crystal & system & functional & remark & net s spin on the atom (in its PAW sphere) [electrons] & net p spin on the atom (in its PAW sphere) [electrons] & net d spin on the atom (in its PAW sphere) [electrons] \\
\hline
low-density amorphous InGaZnO$_{4}$ (5.53 g/cm³) & Ga atom (neighbours O at 1.81, 1.82 and 1.85 Å; nearest metal Zn at 3.15 Å; 1.86 Å from the defect) with the most spin in its sphere at an O vacancy (charge +1; the missing O was bonded to 1 In, 1 Ga and 1 Zn; nearest metals Ga at 1.9 Å, In at 2.1 Å, Zn at 2.7 Å, Zn at 2.8 Å and Zn at 3.4 Å) & LAK on r²SCAN geometries & a learned potential made the glass; it may ionize in a larger cell; this form is never the stable one in HSE06 & 0.053 & 0.062 & 0.010 \\